DFT results

formula, symmetry, functional, formation energy [eV per atom]
orthorhombic K2GeP2, Ibam, HSEsol, -0.43